Task: estimate the r2SCAN+rVV10 result for the (110) surface of IrNiGeSi (space group Pmm2) (6.8 Å film).
Answer: electron work function 4.79 eV

Task: estimate the PBE result for the (10-11) surface of PdCo2Si6 (space group P-3m1) (6.2 Å film).
Answer: electron work function 5.00 eV

Q: What does EAM (force field) give for FePd2Pt (space group Fmmm, #69)?
A: The V/N is 13.8 Å³ per atom.

Task: estimate the PBEsol result for hexagonal Laves phase Be2V.
Answer: formation energy from the elements -0.21 eV/atom

Task: estimate the PBEsol result for a neutral Ni vacancy (VNi) in NiSi2 (space group Fm-3m, #225) (24 atoms/cell).
Answer: mean outward relaxation of the nearest neighbours around the defect -0.086 angstrom and maximum host-atom displacement 0.119 angstrom

Q: What does revPBE give for Si on the Al site (SiAl) (site 1 of 2) in GaAl4P5 (space group Cm, #8) (sublattice concentration 1/12) (remark: doubtful: it includes the strain energy of another functional's geometry)?
A: The substitutional energy is 1.88 eV.

Task: estimate the BLYP result for Al substituting for Ru in RuIrO4 (space group P-421m) (1 in 4).
Answer: density of electronic states g(E) within roughly 0.4 eV on either side of the Fermi level 0.512 states/eV per atom

Task: estimate the PBE result for the (100) surface of Au5Ag (space group C2/m) (7.2 Å film).
Answer: γ_surf 0.66 J/m^2